{"compound": "Ga₃CuIr₄La₂", "space_group": "P-4m2, #115", "system": "neutral interstitial Cu (Cuᵢ), simulation box of 30 atoms", "method": "SG4", "remark": "doubtful: the average over energy may be far from the value at the Fermi level itself, and can even change the other way", "density of states within about 0.4 eV of the Fermi energy [states/eV per atom]": 0.442}
{"compound": "chalcopyrite AgAlS2", "space_group": "I-42d", "system": "Te substituting for Al, 1 in 10", "method": "HSE06", "theoretical energy of the lowest unoccupied state relative to the highest occupied state [eV]": 1.141, "total magnetic moment per cell [μB]": 1, "largest single-site spin moment (m_max) [μB]": 0.281}
{"compound": "SrI₄", "space_group": "P-1, #2", "system": "neutral missing Sr atom (VSr), simulation box of 30 atoms", "method": "B3LYP", "theoretical largest energy gap near the Fermi level [eV]": 1.737}
{"compound": "α-chromium", "system": "substitutional Y atom (YCr), substitution level 1/32", "method": "PBEsol", "density of states within about 0.4 eV of the Fermi energy [states/eV per atom]": 0.770}